{"formula": "AgZr4InC2", "sg": "P-6m2, #187", "xc": "HSEsol", "volume [Å³/atom]": 17.4}
{"formula": "Sc3ZrAs2", "sg": "P-4m2, #115", "xc": "MS0", "volume [Å³/atom]": 20.2}
{"formula": "HgZn4SeTe4", "sg": "Cm, #8", "case": "+1.5% equibiaxial strain in (001)", "xc": "Stillinger-Weber (force field)", "remark": "without LO-TO splitting", "top optical phonon [cm-1]": 298}
{"formula": "NbRhPtAg", "sg": "I-4m2, #119", "xc": "SevenNet-0 (machine-learned potential)", "elastic constant C44 [GPa]": 61.20, "Poisson's ratio (Hill average)": 0.416, "longitudinal speed of sound in a polycrystal [km/s]": 4.470, "transverse speed of sound in a polycrystal [km/s]": 1.695, "elastic Debye temperature [K]": 226.8}
{"formula": "Ga3AlN3Sb", "sg": "Amm2", "xc": "DFT-HSE06", "theoretical band gap [eV]": 0.00}
{"formula": "Nb3W2Mo4", "sg": "P-3m1", "xc": "WC", "theoretical band gap [eV]": 0.00}
{"formula": "CoNiSi2", "sg": "Pmc2_1, #26", "xc": "r²SCAN+SOC", "volume [Å³/atom]": 11.7}
{"formula": "Zr2Co2Cu", "sg": "Immm", "xc": "PET-OMat-S (machine-learned potential)", "remark": "without LO-TO splitting", "top optical phonon [cm-1]": 255}